Formula & Space group & Case & Theory & Remark & Result \\
\hline
tetragonal Fe2PtNi & No. 139 & - & r2SCAN meta-GGA & - & lattice constant a 3.689 Å; lattice constant c 7.400 Å \\
MgHf5N6 & C2/m & (010) surface, 9.5 Å film & DFT (PBEsol) & - & work function 3.24 eV \\
orthorhombic Zn2TaN3 & No. 36 & (1 0 0) face, 14.6 Å slab & HISS & - & electron affinity 2.63 eV \\
Zr2Ni3Ir & R-3m & - & PET-OMat-S (machine-learned potential) & - & bulk modulus 186 GPa \\
cubic ZrCuGa & No. 216 & - & HSE06 hybrid DFT & - & density of states within about 0.2 eV of the Fermi level 0.073 states/eV per atom \\
orthorhombic MgCd2Se3 & No. 44 & (0 1 0) face, 6.4 Å slab & N12 & - & ionization potential 5.65 eV \\
scheelite-type SrMoO4 & No. 88 & substitutional potassium on the strontium site, 1-in-8 replacement & DFT (PBEsol) & doubtful: the moment doesn't fit the electron count, so bands are partly filled on this k-mesh & net spin moment of the cell 0.719 μB; largest spin moment on one atom 0.038 μB \\
hexagonal LaNiP & No. 194 & substitutional zinc on the nickel site, 1-in-12 replacement & HSE06 hybrid DFT & - & density of states within about 0.4 eV of the Fermi level 0.386 states/eV per atom \\
body-centered cubic Mo & - & - & r2SCAN+SOC & - & density of states within about 0.4 eV of the Fermi level 0.629 states/eV per atom \\
hexagonal Sc2AsTe & No. 194 & (11-20) face, 5.9 Å slab & r2SCAN meta-GGA & - & mean distance to the nearest neighbour 2.682 Å; distance between the film's outermost nuclei 4.506 Å; shortest distance between two atoms 2.603 Å \\
triclinic ordered ZnS0.2Te0.1Se0.7 & No. 1 & well-separated dopants & HSE06 hybrid DFT & - & lattice constant a 10.64 Å; lattice constant b 10.64 Å; lattice constant c 10.64 Å; shortest distance between the two Te atoms 6.965 Å \\
monoclinic ordered Mg0.5Zn0.5S0.5Se0.5 & No. 8 & substitutional phosphorus on the selenium site (next to 4 Zn), P doping level: 11.1% & r2SCAN meta-GGA & - & largest spin moment on one atom 0.254 μB \\